hydroxylated α-Al₂O₃(0001) surface with 15.3 bridging OH groups per nm², band of the O-H stretch of hydrogen-bonded OH bonded to two Al (the higher in wavenumber of 2 such; one mode per cell) at the reacting site before the step O-SiMe3* + TiCl4 → O-TiCl3* + SiMe3Cl (earlier: SiMe3(NMe2) binds at O-H and loses NMe2 as HNMe2), 1.4 nm² per periodic cell; r²SCAN+rVV10 (remark: not checked against measurements); infrared intensity (per cell, field normal to the surface): 140 km/mol
Si dangling bond (Ge, O, Si back bonds) near the interface in HfO₂/SiO₂/Si₀.₅Ge₀.₅(001) strained to match Si, 0.4 Å into the Si0.5Ge0.5 from interface 4, the lower (001) face of Si0.5Ge0.5 against SiO2, total charge 0, reaction: Si-H + H2O → Si-OH + H2; RPBE (remark: one path at one site in one model; the products have a lower arrangement; not checked against measurements); reverse barrier: 1.30 eV; reaction energy (final less initial state): 0.93 eV
amorphous 10:1:1 indium-gallium-zinc oxide, Zn atom (neighbours O at 2.09, 2.11, 2.13, 2.17 and 2.40 Å; H at 1.78 Å; nearest metal Zn at 2.78 Å; 1.78 Å from the defect) at interstitial H (charge -1; as H on metal; nearest metals Zn at 1.8 Å, In at 1.9 Å, In at 2.9 Å, In at 3.3 Å and In at 3.4 Å); DFT-r2SCAN (remark: such values missed their lab check; a learned potential made the glass; the structure isn't a minimum in HSE06; usually not the lowest form at this charge; the sign means little, as η is near 1); quadrupole coupling C_Q of ⁶⁷Zn: 8.7 MHz; field-gradient asymmetry η: 0.83
reaction Ru(cymene)(tmm)* → Ru(CH2C(CH)CH2)(cymene)* + H* on Ru(0001) precovered with 5.0 O per nm², 1.59 nm² cell, cymene: p-cymene, tmm: trimethylenemethane; rev-vdW-DF2 (remark: the barrier may be too low, as DFT didn't follow the whole path); C-H distance in the transition state (breaking bond): 1.59 Å; magnitude of the transition state's imaginary frequency (rigid slab): 594 cm-1; net Bader charge on the adsorbate in the transition state: 0.10 e; zero-point correction to the forward barrier: -0.20 eV
wurtzite AlN [P63mc], Ga on Al's site next to Zn on Al's site, charge 0, spin 1/2, about Cs symmetry, nucleus: Zn with 4 N at 1.96 to 2.21 Å, part of the defect, 2.21 Å from the atom with the most spin; DD-PBE0 on HSE06 geometries (remark: the isotropic part lacks core polarization); isotropic ⁶⁷Zn hyperfine coupling a: -50.4 MHz; axial ⁶⁷Zn hyperfine coupling b (A∥ = a + 2b): 9.05 MHz
Si₃H₈ adsorbed at 2.4 (CH₃)₃CN nm⁻² precoverage on the Si-terminated tetragonal MoSi₂(112) surface, slab cell with a surface area of 1.65 nm²; RPBE//rev-vdW-DF2 (remark: the same calculation in rev-vdW-DF2 missed its lab check on clean surfaces); adsorption energy (negative if bound): 0.27 eV
AlH(CH3) adsorbed on Al/Ni-terminated NiAl(110) precovered with 2.4 (Cp) per nm², 1.64 nm² cell; rev-vdW-DF2 (remark: this method missed its lab check on clean surfaces; the search may have missed a lower arrangement of the layer); formation energy (against Al(s) and CH4(g)): -0.49 eV
Ru₂Al₃ [I4/mmm], C hopping between interstitial positions; DFT-r2SCAN (remark: not checked against measurements); migration barrier for diffusion in three dimensions (without zero-point energy): 1.94 eV; migration barrier for diffusion in three dimensions (with zero-point energy): 1.92 eV
Al(CH₃) adlayer on the Rh(100) surface, slab cell with a surface area of 1.16 nm²; r²SCAN+rVV10//rev-vdW-DF2 (remark: not checked against measurements; lies above a mixture of thinner and denser layers in rev-vdW-DF2); mean formation energy per adsorbate (3.4 per nm², against Al(s), CH4(g) and H2(g)): -1.99 eV; mean formation energy per adsorbate (5.2 per nm², against Al(s), CH4(g) and H2(g)): -2.02 eV
Si(100)-(2×1), with one H on each dimer atom, etch step (*Si)2(*SiH)Si• + Br2(g) → (*Si)2(*SiH)SiBr + Br(g) (the dangling bond taking Br from Br2), 1.18 nm² cell; r²SCAN+rVV10 (remark: this method missed its lab check on barriers; no saddle was found; semilocal DFT tends to lower or remove radicals' barriers); activation barrier (from the start of the path): 0.00 eV; overall barrier (largest rise from any state to a later one, desorption included): 0.57 eV
the gas-phase insertion GaF3 + SiHCl → Ga(SiHClF)F2; ωB97X-D3(BJ); reaction entropy at 298 K and 1 bar: -146.5 J/(mol K); zero-point contribution to the reaction enthalpy: 11.8 kJ/mol
ferroelectric orthorhombic HfO₂, Mg dopant on a Hf site adjacent to a C dopant on an O site, charge +1, spin 1/2, on the O site with 3 Hf at a mean 2.10 Å, about C1 symmetry, nucleus: O with 1 C at 1.39 Å, 1 Mg at 2.13 Å and 2 Hf at 2.29 to 2.64 Å, 1.39 Å from the atom with the most spin; r²SCAN on HSE06 geometries (remark: the electron may be partly the host's own; in a test radical the isotropic part was over 25% off the all-electron value); isotropic ¹⁷O hyperfine coupling a: -27.9 MHz; axial ¹⁷O hyperfine coupling b (A∥ = a + 2b): -18.9 MHz
indium zinc oxide (amorphous, 1 In per 5 Zn), Zn atom (bonded to 4 O; 3.60 Å from the defect) at interstitial H (charge -1; as H on metal; nearest metals Zn at 1.7 Å, Zn at 1.7 Å, Zn at 1.9 Å, Zn at 3.1 Å and Zn at 3.2 Å); HSE06 on r²SCAN geometries (remark: such values missed their lab check; a learned potential made the glass; usually not the lowest form at this charge; the sign means little, as η is near 1); quadrupole coupling C_Q of ⁶⁷Zn: -17.3 MHz
hexagonal GaN, N interstitial adjacent to a N interstitial, charge 0, C1 symmetry, local vibrational mode: the 3rd highest of 7 found about its light atoms; PBEsol at r²SCAN's lattice; harmonic wavenumber: 969 cm-1
dangling bond on a silicon atom with two nitrogen and one oxygen nearest neighbors, in the vicinity of the Si₂N₂O/Si(001) interface, 3.4 Å into the amorphous Si2N2O from interface 2, total charge 0, reaction: Si• + HF → Si-F + H; r²SCAN+rVV10 + transition-state theory with a kT/h prefactor (remark: one path at one site in one model; the released atom ends up bonded, not free; an end point may not be fully relaxed; more than one step, with one saddle converged; not checked against measurements); log10 of the zero-point-corrected reverse rate per second (at 125 °C): -12.7; log10 of the zero-point-corrected reverse rate per second (at 400 °C): -2.0
polar-oriented GaN with Si₃N₄ overlayers, Si atom (bonded to 3 N at 1.75 to 1.85 Å and 2 Si at 2.28 to 2.47 Å; 1.3 Å from the defect's centre; 4.7 Å into the amorphous Si3N4 from the interface at the N face (000-1) of GaN) at an N vacancy (charge -1; 5.3 Å into the amorphous Si3N4 from the interface at the N face (000-1) of GaN) in a stack; HSE06 ΔSCF (remark: atoms' shifts narrowly missed their lab check; one small model of the interface; the frozen core made Si's shifts 12% too large in test molecules); core-level Si 2p binding-energy shift (relative to the same atom without the defect): -1.63 eV
HfO₂/SiO₂ bilayer on (001) silicon, Hf atom (bonded to 6 O at 1.92 to 2.24 Å; 2.4 Å from the defect's centre; 2.3 Å into the amorphous HfO2 from the SiO2/HfO2 interface nearest the channel's upper face) at an O vacancy (charge +2; 1.1 Å into the amorphous HfO2 from the SiO2/HfO2 interface nearest the channel's upper face) in a stack; r²SCAN ΔSCF on HSE06 geometries (remark: atoms' shifts narrowly missed their lab check; one small model of the interface; includes a wider rearrangement of the stack; without the defect, a final state kept from drawing electrons into an empty level; a final state kept from drawing electrons into an empty level; the frozen core made Hf's shifts 21% too large in test molecules); core-level Hf 4f binding-energy shift (relative to the same atom without the defect): 0.44 eV
α-cristobalite SiO2(101) with 4.9 single silanols per nm², reaction O-W(NtBu)2(NMe2)* + H2S → O-W(NtBu)2(SH)* + HNMe2 (co-reactant's ligand exchange; following O-H* + W(NtBu)2(NMe2)2 → O-W(NtBu)2(NMe2)* + HNMe2; the grafted W is bonded to one O of the surface), 1.63 nm² cell; transition-state theory on r²SCAN+rVV10 (remark: this method missed its lab check on barriers; a lower path may exist); log10 of the rate of crossing the barrier in s⁻¹ (from the gas at 1 Torr, per free site, 100 °C): -4.6; log10 of the rate of crossing the barrier in s⁻¹ (from the gas at 1 Torr, per free site, 200 °C): -3.1; log10 of the rate of crossing the barrier in s⁻¹ (from the gas at 1 Torr, per free site, 300 °C): -2.1; log10 of the rate of crossing the barrier in s⁻¹ (from the gas at 1 Torr, per free site, 400 °C): -1.3; log10 of the rate constant of crossing the barrier in s⁻¹ (from the adsorbed state, 100 °C): -0.5; log10 of the rate constant of crossing the barrier in s⁻¹ (from the adsorbed state, 200 °C): 2.3
gallium zinc oxide (amorphous, 2 Ga per 1 Zn), H atom (of a hydroxyl; nearest O at 0.992 and 1.65 Å; its O has Zn at 1.89 Å (which has 4 O), Zn at 1.89 Å (4 O)) at interstitial H (charge +1; as a hydroxyl; nearest metals Zn at 2.3 Å, Ga at 2.4 Å, Zn at 2.5 Å, Ga at 2.7 Å and Ga at 3.2 Å); DFT-r2SCAN (remark: such values missed their lab check, which had only other elements; a learned potential made the glass; includes a lasting rearrangement of the glass); quadrupole coupling C_Q of ²H: 0.208 MHz; field-gradient asymmetry η: 0.09
wurtzite-type GaN with calcium substituted on 16.7% and titanium on 16.7% of the cation sites, (0001)-oriented film at +2% biaxial strain, single Ga₃₂Ca₈Ti₈N₄₈ special quasirandom structure, lowest unconstrained polarization-switching path found for 48 formula units; HSE06 on r²SCAN+rVV10 geometries (remark: not checked against measurements); switching barrier: 70.7 meV per formula unit
HF-induced Si–Si bond breaking in the water-solvated silicon model cluster SiH₃-SiH₃, 6 additional explicit water molecules, 1 M etchant, associative mechanism; ωB97M-V/SMD//B3LYP-D4 (remark: this method missed its lab check; the change with temperature is unreliable); Gibbs energy barrier at 80 °C (largest rise from the reactants or any minimum reached first): 101.7 kJ/mol; log10 of the Eyring rate per bond in s⁻¹ (80 °C, 1 mol/L of etchant): -2.2
HF-mediated Ta–O bond scission in the Ta₂O₅ model cluster TaO(OH)₂-OTaO(OH)₂ in water, 1 more explicit water molecule(s), etchant 1 M, mechanism in which the metal first takes up the new group; r²SCAN-D4/SMD//B3LYP-D4 (remark: this method missed its lab check; the change with temperature is unreliable; the metal has fewer neighbors than in many solids, so may react far more easily than its film; the metal may hold too few waters; ωB97M-V's barriers on metals are below measured ones; forms with a further bridge, which can be much lower, were left out); log10 of the Eyring rate per bond in s⁻¹ (80 °C, 1 mol/L of etchant): 4.8
the reactant complex of the gas-phase oxidative addition Mo(C6H6)(CO)2 + SiH2Cl2 → Mo(SiH2Cl)(C6H6)Cl(CO)2, singlet; PW6B95-D3(BJ)//ωB97X-D3(BJ) (remark: not checked against measurements); enthalpy at 298 K relative to the separated reactants: -164.4 kJ/mol
amorphous 1:4:1 indium-gallium-zinc oxide, O atom (bonded to 1 In, 1 Ga and 1 Zn at 1.84 to 2.26 Å), quenched structure 5, no defects; r²SCAN with semicore states (remark: such values missed their lab check; a learned potential made the glass); quadrupole coupling C_Q of ¹⁷O: 5.15 MHz